r2SCAN meta-GGA predicts that SrMg2RhGa (P4/mmm) has a nearest neighbours (Rh–Ga) of 2.41 Å, a nearest neighbours (Mg–Rh) of 2.49 Å and a nearest neighbours (Sr–Mg) of 3.47 Å. r2SCAN+rVV10 gives C13H15BrO3 (P21) an energy above hull of 226 meV/atom, a cohesive energy of 4.73 eV/atom and a density of 1.61 g/cm³. r2SCAN+U predicts that PbFe(BO3)2 (R-3) has an absorption of a small sphere in water (400 to 700 nm) of 14 μm²/μm³ and an absorption of a small sphere in water (700 to 1350 nm) of 2.7 μm²/μm³. r2SCAN+rVV10 gives YNiTe2 (P2/m) a states at Fermi level with spin-orbit coupling of 0.44 per eV per atom. r2SCAN meta-GGA predicts that Ag2AuZn (P4/mmm) has a formation energy of -0.1 eV/atom. r2SCAN meta-GGA gives La9ScIn2 (P4/mmm) a nearest neighbours (La–In) of 3.58 Å, a nearest neighbours (La–La) of 3.59 Å and a nearest neighbours (La–Sc) of 3.60 Å. HSE06 hybrid DFT predicts that Pd2PtGe (Fmmm) has a calculated band gap of 0.0 eV. r2SCAN meta-GGA gives KMg2ReN4 (Pmn21) a calculated least direct gap of 3.00 eV and a calculated band gap with spin-orbit coupling of 2.73 eV. r2SCAN meta-GGA gives SrCaAu2As2 (P-3m1) a states at the Fermi level of 0.033 per eV per atom. r2SCAN meta-GGA predicts that Ta5RhPt4 (P4/mmm) has a permittivity at 633 nm (ε1) of -3.5 and a permittivity at 633 nm (ε2) of 32. r2SCAN meta-GGA gives Y2NiGe6 (Cmmm) an interband ε2 (3 eV) of 15 and an interband ε2 (5 eV) of 9.6. HSE06 hybrid DFT gives C20H22Cl2CuN2O2 (P-1) a sizes of the largest moments within atomic spheres (Cu) of 0.70 μB. HSE06 hybrid DFT gives WO2 (Fm-3m) a calculated band gap of 2.3 eV. r2SCAN meta-GGA predicts that M6C-type W3Fe3C has a mean Bader charge (W) of 0.67 e, a mean Bader charge (Fe) of -0.07 e and a mean Bader charge (C) of -1.79 e. r2SCAN+rVV10 predicts that Ba3Ta2Se8 (P2) has an electrons per atom (filled shells, Ba 5p) of 6.0, a band centre from the valence band top (filled shells, Ba 5p) of -13.07 eV, an electrons per atom (filled shells, Ta 5d) of 3.7, an electrons per atom (filled shells, Se 4p) of 4.8 and a band centre from the valence band top (filled shells, Se 4p) of -2.44 eV. r2SCAN meta-GGA predicts that Ti4Ni3Ir (R-3m) has a density of 8.43 g/cm³. r2SCAN meta-GGA predicts that BaSrCu2Sn4 (Amm2) has an absorption of a small sphere in water (400 to 700 nm) of 18 μm²/μm³ and an absorption of a small sphere in water (700 to 1350 nm) of 7.5 μm²/μm³. HSE06 hybrid DFT predicts that Ge2SiAs3 (C2/m) has a calculated least direct gap of 1.40 eV and a calculated band gap with spin-orbit coupling of 1.10 eV. r2SCAN+rVV10 predicts that CsHgPuS3 (Cmcm) has an effective density of valence states at 300 K of 9e+19 per cm³, a distance to the next valence band of its spin of 0.00 eV and a distance to the valence top of the other spin of 1.64 eV. r2SCAN meta-GGA gives CsTi2(PO3F)2(PO4)F2 (P2/c) a field gradient Vzz (Cs) of -4.65 ×10²¹ V/m², a field gradient's asymmetry (Cs) of 0.15, a quadrupole coupling size (Cs) of 0.385 MHz, a highest NQR line (Cs) of 0.082 MHz, a field gradient Vzz (Ti) of -0.75 ×10²¹ V/m² and a field gradient's asymmetry (Ti) of 0.88. r2SCAN shifted to the HSE06 gap gives CuNb3O8 (P21/c) a refractive index at long wavelengths of 2.68, an electronic permittivity of 7.20, a refractive index at 589 nm of 3.11, a birefringence at long wavelengths of 0.236, a birefringence at 589 nm of 0.298 and an onset of direct absorption at 1 per μm of 1.86 eV. r2SCAN+U predicts that NiMn2O4 (P1) has a hole mass (at 10° from the normal to the ac plane) of 1.9 m_e, a hole mass (at 9° from a) of 3.5 m_e and a hole mass (at 7° from the normal to the ab plane) of 16 m_e. r2SCAN+rVV10 shifted to the HSE06 gap gives BiGaCl4 (C2/c) a refractive index at 589 nm (at 8° from c) of 2.09, a refractive index at 589 nm (nearly perpendicular to the bc plane) of 2.16 and a refractive index at 589 nm (along b) of 2.24. r2SCAN+U gives LiAgPuF6 (P-31c) a formation energy of -3.1 eV/atom.